## GaRhFeZr in F-43m, under biaxial strain of +1.5% in the (001) plane
HSE06 results
remark: doubtful
calculated electronic band gap: 0.72 eV

## Au2Pt3 in P-3m1
MS0 results
mean atomic volume: 15.5 Å^3/atom

## Bi2FeBa3O9 in P-3m1, at p = 3 GPa
OFR2 results
electronic density of states near the Fermi level (within about 0.4 eV): 0.125 states/eV per atom
electron spin polarization in an energy window around E_F: 20.91 %
largest local spin magnetic moment μ_spin: 3.581 Bohr magnetons

## GaTi6As2 in P-62m
HSE06 results
lowest ω_opt(Γ) (< 0 if imaginary): 125.4 cm-1

## Al2NiMo in Fm-3m
HSE06 results
electronic density of states near the Fermi level (within about 0.2 eV): 0.656 states/eV per atom
Fermi velocity averaged over the Fermi surface: 5.407 10⁵ m/s

## Au2AgIn2Sn in P-4m2, -0.75% biaxial strain in the (001) plane
PBEsol results
electronic density of states near the Fermi level (within about 0.2 eV): 0.338 states/eV per atom
⟨σ_∥⟩ (tension positive): -0.331 GPa

## Mg3SrO4 in Cmmm, same cell size and shape as CaMg3O4
r2SCAN results
mean NN distance: 2.120 angstrom
average Sr-site bond length (6 nearest neighbors): 2.326 angstrom

## B4As3P in P-43m
RPA@r2SCAN results
BP–BAs mixing energy (F-43m endmembers as reference): 16.00 meV per atom

## ScPd2ZnGa2 in P-3m1
r2SCAN+D3(BJ) results
heat of formation: -0.66 eV atom⁻¹

## AlInCuLiS4 in I-4
r2SCAN results
harmonic mean of the directional hole effective masses: 1.228 m0
maximum phonon frequency at Γ (simulation cell): 423.9 cm-1

## Bi10SrBa in C2/m
HSE06 results
electronic density of states near the Fermi level (within about 0.4 eV): 0.443 states/eV per atom
BaBi5–SrBi5 mixing energy (Immm endmembers as reference): -1.119 meV per atom

## Fe2Mn in Cmcm, under biaxial strain of +2.4% in the (100) plane
HSE06 results
calculated electronic band gap: 0.00 eV

## Ga2TeS in P63mc
PBEsol+D3(BJ) results
bulk modulus B: 40 GPa

## MgNa2SiSe4 in I-42m
N12 results
total (electronic + ionic) dielectric constant: 11.9

## CsKRb2Li4Te4 in I4mm, +1.5% biaxial strain in the (001) plane
PBEsol results
mean atomic volume: 32.0 Å^3/atom

## Al3In4N7 in R3m
PET-MAD-S 1.6 (machine-learned potential) results
remark: without LO-TO splitting
ω_max(Γ): 793 cm-1

## Ca2SrAs2P in Amm2
TM results
Ca3As2P–Sr3As2P mixing energy (P-62m endmembers as reference): 11.78 meV per atom

## Cd3MgS4 in P3m1
HISS results
calculated electronic band gap: 3.05 eV

## NiPdZn2 in P4/mmm
PBEsol results
calculated electronic band gap: 0.00 eV

## tetragonal CdAg2I4 in I-42m, under biaxial strain of -2.4% in the (100) plane
OFR2 results
calculated E_g (direct): 1.850 eV

## Zn3PbTeSe3 in Pm
PBEsol results
heat of formation: -0.45 eV atom⁻¹

## BeSr2As2 in Cmc21, same cell size and shape as Sr2BeP2
r2SCAN results
remark: without LO-TO splitting
ω_max(Γ): 550 cm-1

## Al4CoIr2 in R-3m
PBEsol results
heat of formation: -0.73 eV atom⁻¹

## CsScTe2 in R-3m
PBEsol results
elastic-constant Debye temperature T_D: 192.8 K